First-principles data

With transition-state theory with Eckart tunneling on CCSD(T)//ωB97X-D3(BJ), we obtain for the protonolysis reaction PtCl2(CO)2(g) + HBr(g) → PtBrCl(CO)2(g) + HCl(g) (remark: the same calculation in ωB97M-V missed its lab check on rates; its basis overbinds saddles with such heavy atoms, so the barrier is probably too low) a log10 rate constant (cm3 molecule-1 s-1, 100 °C, high-P limit) of -22.0, a log10 rate constant (cm3 molecule-1 s-1, 200 °C, high-P limit) of -20.1, a log10 rate constant (cm3 molecule-1 s-1, 300 °C, high-P limit) of -18.9 and a log10 rate constant (cm3 molecule-1 s-1, 400 °C, high-P limit) of -18.0.
Calculations on the gas-phase protolysis Ti(OH)3F + H2O → Ti(OH)4 + HF with transition-state theory with Eckart tunneling on ωB97M-V//ωB97X-D3(BJ) (remark: this method missed its lab check on rates) yield a log10 rate constant (cm3 molecule-1 s-1, 100 °C, high-P limit) of -19.0, a log10 rate constant (cm3 molecule-1 s-1, 200 °C, high-P limit) of -17.9, a log10 rate constant (cm3 molecule-1 s-1, 300 °C, high-P limit) of -17.2 and a log10 rate constant (cm3 molecule-1 s-1, 400 °C, high-P limit) of -16.7.
Calculations on the gas-phase protolysis Ti(N(CH3)2)2Cl2 + HI → Ti(N(CH3)2)2ClI + HCl with transition-state theory with Eckart tunneling on PBE0-D3(BJ)//ωB97X-D3(BJ) (remark: the same calculation in ωB97M-V missed its lab check on rates) yield a log10 rate constant (cm3 molecule-1 s-1, 100 °C, high-P limit) of -18.2, a log10 rate constant (cm3 molecule-1 s-1, 200 °C, high-P limit) of -17.3, a log10 rate constant (cm3 molecule-1 s-1, 300 °C, high-P limit) of -16.7 and a log10 rate constant (cm3 molecule-1 s-1, 400 °C, high-P limit) of -16.2.
With transition-state theory with Eckart tunneling on PW6B95-D3(BJ)//ωB97X-D3(BJ), we obtain for the gas-phase protolysis NbH3Cp2 + N2H4 → NbH3(NH2NH)Cp + CpH (remark: the same calculation in ωB97M-V missed its lab check on rates) a log10 rate constant (cm3 molecule-1 s-1, 100 °C, high-P limit) of -33.4, a log10 rate constant (cm3 molecule-1 s-1, 200 °C, high-P limit) of -29.4, a log10 rate constant (cm3 molecule-1 s-1, 300 °C, high-P limit) of -26.7 and a log10 rate constant (cm3 molecule-1 s-1, 400 °C, high-P limit) of -24.8.
Calculations on the gas-phase ligand exchange WH3F3 + SiH4 → WH4F2 + SiH3F with transition-state theory with Eckart tunneling on PBE0-D3(BJ)//ωB97X-D3(BJ) (remark: not checked against measurements) yield a log10 rate constant (cm3 molecule-1 s-1, 100 °C, high-P limit) of -19.3, a log10 rate constant (cm3 molecule-1 s-1, 200 °C, high-P limit) of -18.1, a log10 rate constant (cm3 molecule-1 s-1, 300 °C, high-P limit) of -17.3 and a log10 rate constant (cm3 molecule-1 s-1, 400 °C, high-P limit) of -16.7.
Calculations on Cu(acac)2 + O → Cu(CH3C(O)CHC(CH2)O)(acac) + OH in the gas phase (acac: acetylacetonate) with transition-state theory with Eckart tunneling on r²SCAN-D4//ωB97X-D3(BJ) (remark: not checked against measurements) yield a common logarithm of the quartet-path rate coefficient (cm³ molec⁻¹ s⁻¹) in the high-pressure limit (HPL) at 100 °C of -9.3, a common logarithm of the quartet-path rate coefficient (cm³ molec⁻¹ s⁻¹) in the high-pressure limit (HPL) at 200 °C of -9.5, a common logarithm of the quartet-path rate coefficient (cm³ molec⁻¹ s⁻¹) in the high-pressure limit (HPL) at 300 °C of -9.7 and a common logarithm of the quartet-path rate coefficient (cm³ molec⁻¹ s⁻¹) in the high-pressure limit (HPL) at 400 °C of -9.9.
Calculations on gas-phase CH3OH activation by IrH(PF3)3 through oxidative addition to yield IrH2(CH3O)(PF3)3 with transition-state theory with Eckart tunneling on PW6B95-D3(BJ)//ωB97X-D3(BJ) (remark: the same calculation in ωB97M-V missed its lab check on rates; in ωB97M-V at 300 °C it's limited by the product's own Gibbs energy, so only an upper bound; a species has a lower, rearranged form; needs a change of spin, so may be far slower; may be far slower at low pressure; a path in another spin may be far faster; strong spin-orbit coupling is left out; a species is a high-lying triplet, not what would really form) yield a singlet-channel log₁₀[k_∞(100 °C)/(cm³ molecule⁻¹ s⁻¹)] of -49.4, a singlet-channel log₁₀[k_∞(200 °C)/(cm³ molecule⁻¹ s⁻¹)] of -41.8, a singlet-channel log₁₀[k_∞(300 °C)/(cm³ molecule⁻¹ s⁻¹)] of -36.8 and a singlet-channel log₁₀[k_∞(400 °C)/(cm³ molecule⁻¹ s⁻¹)] of -33.3.
Calculations on the gas-phase ligand exchange Nb(N(CH3)2)5 + SiH2Cl2 → Nb(N(CH3)2)4Cl + SiH2ClN(CH3)2 with transition-state theory with Eckart tunneling on PW6B95-D3(BJ)//ωB97X-D3(BJ) (remark: not checked against measurements) yield a log10 rate constant (cm3 molecule-1 s-1, 100 °C, high-P limit) of -19.3, a log10 rate constant (cm3 molecule-1 s-1, 200 °C, high-P limit) of -18.8, a log10 rate constant (cm3 molecule-1 s-1, 300 °C, high-P limit) of -18.5 and a log10 rate constant (cm3 molecule-1 s-1, 400 °C, high-P limit) of -18.2.
Calculations on the protonolysis reaction SnCl4(g) + PH3(g) → Sn(PH2)Cl3(g) + HCl(g) with transition-state theory with Eckart tunneling on PBE0-D3(BJ)//ωB97X-D3(BJ) (remark: the same calculation in ωB97M-V missed its lab check on rates) yield a log10 rate constant (cm3 molecule-1 s-1, 100 °C, high-P limit) of -25.7, a log10 rate constant (cm3 molecule-1 s-1, 200 °C, high-P limit) of -22.9, a log10 rate constant (cm3 molecule-1 s-1, 300 °C, high-P limit) of -21.1 and a log10 rate constant (cm3 molecule-1 s-1, 400 °C, high-P limit) of -19.8.
With transition-state theory with Eckart tunneling on ωB97M-V//ωB97X-D3(BJ), we obtain for the gas-phase protolysis Ni(CH2CHCH2)Cp + HBr → NiCpBr + CH3CHCH2 (remark: this method missed its lab check on rates; needs a change of spin, so may be far slower; another path, which needs no crossing of spins, may set the rate) a log₁₀ k_∞ at 100 °C (triplet PES, k_∞ in cm³ molec⁻¹ s⁻¹) of -21.0, a log₁₀ k_∞ at 200 °C (triplet PES, k_∞ in cm³ molec⁻¹ s⁻¹) of -19.0, a log₁₀ k_∞ at 300 °C (triplet PES, k_∞ in cm³ molec⁻¹ s⁻¹) of -17.6 and a log₁₀ k_∞ at 400 °C (triplet PES, k_∞ in cm³ molec⁻¹ s⁻¹) of -16.7.
Calculations on the gas-phase abstraction Co(tmeda)Cl2 + CH3 → Co(CH3N(CH2)CH2CH2N(CH3)CH3)Cl2 + CH4 (tmeda: tetramethylethylenediamine) with transition-state theory with Eckart tunneling on PBE0-D3(BJ)//ωB97X-D3(BJ) (remark: not checked against measurements; spin-contaminated) yield a log10 rate constant (cm3 molecule-1 s-1, 100 °C, high-P limit) of -17.6, a log10 rate constant (cm3 molecule-1 s-1, 200 °C, high-P limit) of -16.9, a log10 rate constant (cm3 molecule-1 s-1, 300 °C, high-P limit) of -16.4 and a log10 rate constant (cm3 molecule-1 s-1, 400 °C, high-P limit) of -15.9.
Calculations on the gas-phase protolysis MoI4 + CH3CH(CH3)OH → Mo(CH3CH(CH3)O)I3 + HI with transition-state theory with Eckart tunneling on r²SCAN-D4//ωB97X-D3(BJ) (remark: the same calculation in ωB97M-V missed its lab check on rates) yield a log10 rate constant (cm3 molecule-1 s-1, 100 °C, high-P limit) of -17.5, a log10 rate constant (cm3 molecule-1 s-1, 200 °C, high-P limit) of -17.0, a log10 rate constant (cm3 molecule-1 s-1, 300 °C, high-P limit) of -16.6 and a log10 rate constant (cm3 molecule-1 s-1, 400 °C, high-P limit) of -16.3.
Calculations on the gas-phase silylation ScCp2Cl + SiH4 → Sc(SiH3)CpCl + CpH with transition-state theory with Eckart tunneling on ωB97M-V//ωB97X-D3(BJ) (remark: not checked against measurements) yield a log10 rate constant (cm3 molecule-1 s-1, 100 °C, high-P limit) of -37.5, a log10 rate constant (cm3 molecule-1 s-1, 200 °C, high-P limit) of -31.2, a log10 rate constant (cm3 molecule-1 s-1, 300 °C, high-P limit) of -27.7 and a log10 rate constant (cm3 molecule-1 s-1, 400 °C, high-P limit) of -25.5.
With transition-state theory with Eckart tunneling on ωB97M-V//ωB97X-D3(BJ), we obtain for the gas-phase reaction between SiCl(CH3)3 and SiF2 yielding the insertion product CH3Si(CH3)2SiClF2 (remark: this method missed its lab check on rates; may be far slower at low pressure) a log10 rate constant (cm3 molecule-1 s-1, 100 °C, high-P limit) of -25.4, a log10 rate constant (cm3 molecule-1 s-1, 200 °C, high-P limit) of -23.2, a log10 rate constant (cm3 molecule-1 s-1, 300 °C, high-P limit) of -21.7 and a log10 rate constant (cm3 molecule-1 s-1, 400 °C, high-P limit) of -20.7.
Calculations on the gas-phase protolysis Ta(NH2)2Br3 + NH3 → Ta(NH2)3Br2 + HBr with transition-state theory with Eckart tunneling on CCSD(T)//ωB97X-D3(BJ) (remark: the same calculation in ωB97M-V missed its lab check on rates; its basis overbinds saddles with such heavy atoms, so the barrier is probably too low) yield a log10 rate constant (cm3 molecule-1 s-1, 100 °C, high-P limit) of -18.5, a log10 rate constant (cm3 molecule-1 s-1, 200 °C, high-P limit) of -17.5, a log10 rate constant (cm3 molecule-1 s-1, 300 °C, high-P limit) of -16.8 and a log10 rate constant (cm3 molecule-1 s-1, 400 °C, high-P limit) of -16.2.
With transition-state theory with Eckart tunneling on PBE0-D3(BJ)//ωB97X-D3(BJ), we obtain for the gas-phase abstraction Al(CH3CH(CH3)O)(CH3)2 + Cl → Al(CH3CH(CH3)O)(CH2)(CH3) + HCl (remark: overstated, as the saddle lies below the reactants; the pair may be trapped as a complex) a log10 rate constant (cm3 molecule-1 s-1, 100 °C, high-P limit) of -9.4, a log10 rate constant (cm3 molecule-1 s-1, 200 °C, high-P limit) of -9.3, a log10 rate constant (cm3 molecule-1 s-1, 300 °C, high-P limit) of -9.4 and a log10 rate constant (cm3 molecule-1 s-1, 400 °C, high-P limit) of -9.5.
With transition-state theory with Eckart tunneling on PBE0-D3(BJ)//ωB97X-D3(BJ), we obtain for the protonolysis reaction Ga(C2H5)3(g) + HBr(g) → Ga(C2H5)2Br(g) + C2H6(g) (remark: the same calculation in ωB97M-V missed its lab check on rates) a log10 rate constant (cm3 molecule-1 s-1, 100 °C, high-P limit) of -12.7, a log10 rate constant (cm3 molecule-1 s-1, 200 °C, high-P limit) of -12.8, a log10 rate constant (cm3 molecule-1 s-1, 300 °C, high-P limit) of -12.9 and a log10 rate constant (cm3 molecule-1 s-1, 400 °C, high-P limit) of -12.9.
Calculations on the protonolysis reaction BCl2F(g) + HF(g) → BClF2(g) + HCl(g) with transition-state theory with Eckart tunneling on CCSD(T)//ωB97X-D3(BJ) (remark: the same calculation in ωB97M-V missed its lab check on rates) yield a log10 rate constant (cm3 molecule-1 s-1, 100 °C, high-P limit) of -21.9, a log10 rate constant (cm3 molecule-1 s-1, 200 °C, high-P limit) of -20.0, a log10 rate constant (cm3 molecule-1 s-1, 300 °C, high-P limit) of -18.7 and a log10 rate constant (cm3 molecule-1 s-1, 400 °C, high-P limit) of -17.8.
Calculations on the gas-phase silylation Ti(CH3)Cl3 + SiHCl3 → Ti(SiCl3)Cl3 + CH4 with transition-state theory with Eckart tunneling on PBE0-D3(BJ)//ωB97X-D3(BJ) (remark: not checked against measurements) yield a log10 rate constant (cm3 molecule-1 s-1, 100 °C, high-P limit) of -29.4, a log10 rate constant (cm3 molecule-1 s-1, 200 °C, high-P limit) of -26.5, a log10 rate constant (cm3 molecule-1 s-1, 300 °C, high-P limit) of -24.6 and a log10 rate constant (cm3 molecule-1 s-1, 400 °C, high-P limit) of -23.2.
Calculations on the protonolysis reaction W(CH3O)2Br3(g) + CH3OH(g) → W(CH3O)3Br2(g) + HBr(g) with transition-state theory with Eckart tunneling on ωB97M-V//ωB97X-D3(BJ) (remark: this method missed its lab check on rates; overstated, as the saddle lies below the reactants; strong spin-orbit coupling is left out) yield a log10 rate constant (cm3 molecule-1 s-1, 100 °C, high-P limit) of -14.0, a log10 rate constant (cm3 molecule-1 s-1, 200 °C, high-P limit) of -14.2, a log10 rate constant (cm3 molecule-1 s-1, 300 °C, high-P limit) of -14.2 and a log10 rate constant (cm3 molecule-1 s-1, 400 °C, high-P limit) of -14.2.
With transition-state theory with Eckart tunneling on PBE0-D3(BJ)//ωB97X-D3(BJ), we obtain for the protonolysis reaction WBr4I(g) + HI(g) → WBr3I2(g) + HBr(g) (remark: the same calculation in ωB97M-V missed its lab check on rates; strong spin-orbit coupling is left out) a log10 rate constant (cm3 molecule-1 s-1, 100 °C, high-P limit) of -14.9, a log10 rate constant (cm3 molecule-1 s-1, 200 °C, high-P limit) of -14.7, a log10 rate constant (cm3 molecule-1 s-1, 300 °C, high-P limit) of -14.5 and a log10 rate constant (cm3 molecule-1 s-1, 400 °C, high-P limit) of -14.4.
With transition-state theory with Eckart tunneling on ωB97M-V//ωB97X-D3(BJ), we obtain for the gas-phase protolysis SnClF + HF → SnF2 + HCl (remark: this method missed its lab check on rates; overstated, as the saddle lies below the reactants) a log10 rate constant (cm3 molecule-1 s-1, 100 °C, high-P limit) of -12.4, a log10 rate constant (cm3 molecule-1 s-1, 200 °C, high-P limit) of -12.4, a log10 rate constant (cm3 molecule-1 s-1, 300 °C, high-P limit) of -12.5 and a log10 rate constant (cm3 molecule-1 s-1, 400 °C, high-P limit) of -12.5.
With transition-state theory with Eckart tunneling on ωB97M-V//ωB97X-D3(BJ), we obtain for the gas-phase ligand-exchange reaction Al(C2H5)2Cl + Zn(C2H5)2 → Al(C2H5)3 + Zn(C2H5)Cl (remark: not checked against measurements; overstated, as the saddle lies below the reactants) a log10 rate constant (cm3 molecule-1 s-1, 100 °C, high-P limit) of -14.3, a log10 rate constant (cm3 molecule-1 s-1, 200 °C, high-P limit) of -14.6, a log10 rate constant (cm3 molecule-1 s-1, 300 °C, high-P limit) of -14.8 and a log10 rate constant (cm3 molecule-1 s-1, 400 °C, high-P limit) of -14.9.
Calculations on TaCl5 + CH3C(O)OH → Ta(CH3C(O)O)Cl4 + HCl (protonolysis, gas phase) with transition-state theory with Eckart tunneling on CCSD(T)//ωB97X-D3(BJ) (remark: the same calculation in ωB97M-V missed its lab check on rates; part of the path wasn't followed, so the barrier may be higher; overstated, as the saddle lies below the reactants; its basis overbinds saddles with such heavy atoms, so the barrier is probably too low) yield a log10 rate constant (cm3 molecule-1 s-1, 100 °C, high-P limit) of -12.4, a log10 rate constant (cm3 molecule-1 s-1, 200 °C, high-P limit) of -12.7, a log10 rate constant (cm3 molecule-1 s-1, 300 °C, high-P limit) of -12.9 and a log10 rate constant (cm3 molecule-1 s-1, 400 °C, high-P limit) of -13.0.